crystal & case & theory & remark & F kinetic energy perpendicular to the surface at 5.97 fs [eV] & F kinetic energy perpendicular to the surface at 13.03 fs [eV] & F kinetic energy perpendicular to the surface at 21.64 fs [eV] & F kinetic energy perpendicular to the surface at 30.64 fs [eV] & F kinetic energy perpendicular to the surface at 42.64 fs [eV] & F kinetic energy perpendicular to the surface at 54.64 fs [eV] \\
\hline
HF-modified (0.7 nm⁻²) reconstructed a-SiO2 surface with free OH & recoil ejection of F from the surface, kick along the outward normal to the F atom, which has 1 F-Si bond to the surface and is outermost, 1.45 nm² cell at 0 K, one trajectory after a recoil of 8.694 eV & r2SCAN molecular dynamics & a learned potential made the glass & 6.79 & 4.46 & 2.84 & 2.07 & 1.63 & 1.42 \\